Compound; Symmetry; Case; Theory; Remark; Result
ScAlNb₂O₈; #8; neutral Nb self-interstitial (Nbᵢ), 36-atom cell; revPBE0; -; "calculated widest band gap in the vicinity of the Fermi level 3.275 eV; calculated E_LUMO − E_HOMO 1.591 eV; total spin moment ms of the cell 1 μB"
La₂PuB₆C₃; #166; -; r²SCAN; not the ground state; "DOS near EF (about ±0.4 eV) 0.316 states/eV per atom; spin polarisation of the electronic states near the Fermi level 27.31 %; largest local magnetic moment (spin contribution) 4.930 μB"
IrSe₂; #62; -; GGA-PBEsol; doubtful: the average over energy may be far from the value at the Fermi level itself, and can even change the other way; DOS near EF (about ±0.4 eV) 0.175 states/eV per atom
Pt₃Se₄Te₂; #146; -; r2SCAN+D3(BJ); -; "unit-cell edge length a 6.656 Å; lattice constant c 15.52 Å"